When interstitial Fe in 3C-SiC in F-43m (neutral, 2 unpaired electrons) is calculated with HSE (remark: from a small supercell, whose images affect the defect strongly), the shortest Fe–C interatomic distance is 1.84 angstrom, the k_stretch(Fe–C) for the nearest C is 16.2 eV/Å², the distance from Fe to each of its 2nd to 4th closest C neighbours is 2.04 angstrom, the Fe–C stretching force constant for the 2nd to 4th nearest C atoms is 11.5 eV/Å², the Fe–Si distance to the 3 nearest Si neighbors is 2.22 angstrom and the radial force constant kr between Fe and each of its 3 nearest Si neighbours is 7.4 eV/Å².